DFT-LDA run on Fe5Co4Pd (#123) finished: magnetic moment = 2.04 μB/atom
GGA-PBEsol run on Co4GaGe3 (#146) finished: magnetic moment = 0.13 μB/atom
GGA-PBEsol run on YMn3V3Ge6 (#183) finished: magnetic moment = 0.44 μB/atom
r2SCAN meta-GGA run on CoPtNi2 (R-3m) finished: magnetic moment = 0.91 μB/atom
r2SCAN meta-GGA run on BiMnF6 (#67) finished: magnetic moment = 0.00 μB/atom
GGA-PBEsol run on rock salt CrN (#225) (remark: not the ground state; doubtful) finished: magnetic moment = 0.87 μB/atom
r2SCAN meta-GGA run on RuCoPtNi (Pmm2) finished: magnetic moment = 0.42 μB/atom
PBE+D3 run on LaCeBr6 (#174), under uniaxial strain of +3% in the [0001] direction, other dimensions fixed finished: magnetic moment = 0.12 μB/atom